As2SeS2 (P21/c) was studied in r2SCAN+rVV10, where its hole DOS effective mass equals 1.1 mₑ, its valence-band effective DOS at 300 K equals 2.7e+19 per cm³ and its energy separation between the two highest valence bands equals 0.14 eV.